First-principles data

TiIrCoAl in P4mm, (110) surface plane, film thickness 6.4 Å by PBEsol => work function 4.8 eV
LaRhPdSi2 in I-4m2, (100) surface plane, film thickness 6.2 Å by r²SCAN => work function 3.8 eV
Cr8Ru in I4/mmm, (110) surface plane, film thickness 12.1 Å by HSE06 => work function 4.9 eV
ScHfAg4 in P4/mmm, (101) surface plane, film thickness 13.0 Å by r²SCAN => work function 4.4 eV
CaMgYZn in P4mm, (110) surface plane, film thickness 5.0 Å by r2SCAN+SOC => work function 3.0 eV
YIr2P2, film with its surfaces parallel to the (100) planes, roughly 8 angstroms thick, using the ordered phase's crystallographic axes, outermost iridium atoms replaced by cobalt by N12 => work function 3.9 eV
BaAl2Si2 in I4/mmm, (101) surface plane, film thickness 16.0 Å by LDA => work function 4.1 eV
ScPtAgIn in F-43m, (110) surface plane, film thickness 4.7 Å by r2SCAN+SOC => work function 4.2 eV
MgNi2Ga in P4/mmm, (110) surface plane, film thickness 8.3 Å by PBEsol => work function 4.3 eV
HfPtSi2 in Pmn2_1, (010) surface plane, film thickness 11.4 Å by LDA => work function 4.2 eV
ScNi3Ga2 in P6_3/mmc, (10-10) surface plane, film thickness 7.0 Å by SCAN+rVV10 => work function 4.7 eV
MoFeRhNi in I-4m2, (100) surface plane, film thickness 9.1 Å by SCAN+rVV10 (remark: doubtful) => work function 4.7 eV
NpS in Fm-3m, (110) surface plane, film thickness 9.6 Å by PBEsol => work function 2.8 eV
TiTa in P4/mmm, (101) surface plane, film thickness 10.3 Å by WC => work function 3.5 eV
SrGa2Al in Pnma, (010) surface plane, film thickness 10.4 Å by PBEsol => work function 3.7 eV
C40 NbSi2, (11-20) surface plane, film thickness 8.7 Å by LDA => work function 4.2 eV [experiment: NbSi2 (P6222): work function = 4.2 eV]
YPd2Si2, film with its surfaces parallel to the (100) planes, thickness ~8 Å, Pt replacing the outermost Pd atoms by v2-sregTM => work function 4.4 eV
Ag5Cu in Amm2, (010) surface, 5.6 Å film by HSE12 => work function 4.1 eV
Sc4Cu2ZnAl in R-3m, (11-20) surface plane, film thickness 9.3 Å by r2SCAN+rVV10 => work function 3.8 eV
Sc4TiN5 in I4/mmm, (110) surface plane, film thickness 4.4 Å by HSE06 => work function 1.7 eV
TaV2Co5 in I4/mmm, (100) surface plane, film thickness 7.2 Å by PBEsol => work function 4.6 eV
Hf3Ti2C5 in Immm, (010) surface, 9.0 Å film by PBEsol => work function 4.2 eV
Hf2Zr3C2N3 in I4/mmm, (001) surface plane, film thickness 11.4 Å by HSEsol => work function 1.9 eV
Mg4La5Al in P4/mmm, (110) surface plane, film thickness 5.5 Å by HSE12s => work function 2.9 eV
Ag3Cu4 in I4/mmm, (100) surface plane, film thickness 7.1 Å by HSE12s => work function 4.0 eV
PdCu2Sn2 in P-6m2, (11-20) surface plane, film thickness 6.6 Å by HSE06 => work function 4.6 eV
SrAg2InGa in Imm2, (010) surface, 8.9 Å film by PBEsol => work function 3.6 eV
Sc2SnN, film with its surfaces parallel to the (11-20) planes, roughly 10 angstroms thick, using the ordered phase's crystallographic axes, outermost scandium atoms replaced by yttrium by HSEsol => work function 2.8 eV
Mg4La2PtAg in Amm2, (010) surface plane, film thickness 4.4 Å by HISS => work function 3.1 eV
CaZn2GaSi in I-4m2, (100) surface, 8.0 Å film by r²SCAN => work function 4.0 eV
MgYTl, film with its surfaces parallel to the (10-10) planes, thickness ~13 Å, Au replacing the outermost Tl atoms by PBEsol => work function 3.1 eV
Ta4Ru3Al in P4/mmm, (110) surface plane, film thickness 6.3 Å by r²SCAN => work function 4.5 eV